PdGeSe4 [P2/m]; PBEsol+DMFT; largest long-lived d-shell local moment in the paramagnetic state: 0.034 μB; largest instantaneous d-electron local moment: 0.960 μB; quasiparticle mass renormalisation: 1.019
Sr2ScRuO6 [R-3], N substituting for O, 1 in 18; PBEsol+DMFT (remark: not the ground state); largest long-lived d-shell local moment in the paramagnetic state: 2.379 μB; largest instantaneous d-electron local moment: 2.688 μB
MnCo2Al [Fm-3m]; PBEsol+DMFT; largest long-lived d-shell local moment in the paramagnetic state: 3.190 μB; largest instantaneous d-electron local moment: 3.424 μB
CoNi2CuAl4 [P4mm], neutral Ni-on-Al antisite (next to 6 Al, 4 Cu and 4 Ni), 32-atom cell; PBEsol+DMFT; largest long-lived d-shell local moment in the paramagnetic state: 0.269 μB; largest instantaneous d-electron local moment: 1.317 μB